DFT results

According to rSCAN, AgAuAl2S4 in I-4 (remark: doubtful) has a harmonic mean of the directional hole effective masses of 0.938 m_0.
At the optB88-vdW level, LaTlSSe in P-6m2, no. 187 shows a harmonic mean of the directional hole effective masses of 0.381 m_0.
According to rVV10, MgAcSnBr in R-3m, no. 166 has a harmonic mean of the directional hole effective masses of 0.390 m_0, an isotropic shear modulus μ (Hill approximation) of 18.46 GPa, a Young's modulus (Voigt–Reuss–Hill average) of 47.38 GPa, a C11 of 71.63 GPa and a C12 of 25.91 GPa.
According to PBEsol, HfSn3S6Se2 in R-3m, no. 166 (remark: doubtful) has a harmonic mean of the directional hole effective masses of 0.808 m_0.
At the r2SCAN level, PdGa2F6 in Fm-3m, no. 225 shows a harmonic mean of the directional hole effective masses of 1.898 m_0.
At the MVS level, MgCdO2 in I-42d shows a harmonic mean of the directional hole effective masses of 1.086 m_0.
At the LDA level, orthorhombic perovskite yttrium indium oxide shows a harmonic mean of the directional hole effective masses of 1.161 m_0.
According to r2SCAN+D3(BJ), AuRhF4 in Cmmm, no. 65 (remark: doubtful) has a harmonic mean of the directional hole effective masses of 2.177 m_0.
According to r2SCAN, Ca2SrSn2O7 in I4/mmm, no. 139 has a harmonic mean of the directional hole effective masses of 1.227 m_0.
According to HISS, ordered CaZn0.25Hg0.75As in P1, no. 1 has a harmonic mean of the directional hole effective masses of 0.409 m_0 and a mixing energy relative to CaZnAs and CaHgAs in the C2/m structure of -10.08 meV/atom.
At the v2-sregTM level, ordered In0.2Ga0.8As in I-4m2, no. 119 shows a harmonic mean of the directional hole effective masses of 0.099 m_0.
According to HISS, KGaGeSe2S2 in C2, no. 5 has a harmonic mean of the directional hole effective masses of 1.739 m_0, a max. Γ phonon freq. (computed cell) of 407.9 1/cm and a mixing energy relative to KGaGeS4 and KGaGeSe4 in the I-4 structure of 3.656 meV/atom.
According to LDA, CaCd3F4Cl4 in Pm (remark: doubtful) has a harmonic mean of the directional hole effective masses of 1.964 m_0.
At the mBEEF level, K2SnH6 in Fm-3m, no. 225 shows a harmonic mean of the directional hole effective masses of 1.072 m_0.
At the LMBJ level, CoPS4 in C2/m, no. 12 shows a harmonic mean of the directional hole effective masses of 0.729 m_0.
At the r2SCAN level, CdSnGe2O6 in R3, no. 146 shows a harmonic mean of the directional hole effective masses of 1.175 m_0.